First-principles data

When K$_{3}$CaHP$_{2}$O$_{8}$ [C2/m, no. 12] is calculated with DFT (r2SCAN), the shear modulus G is 35.0 GPa, the Young's modulus is 87.2 GPa, the Poisson's ratio ν is 0.25, the crystallographic density D$_{x}$ is 2.77 g/cm³, the bulk modulus (K) is 56.8 GPa and the A^U is 0.93.
When MgZr2Al [P4/mmm] is calculated with DFT (r2SCAN), the hyperbolic spectral bandwidth Δ(ħω) is 0.00 eV and the absorptive part ε$_{2}$ of the interband dielectric function averaged from 800 to 2500 nm is 34.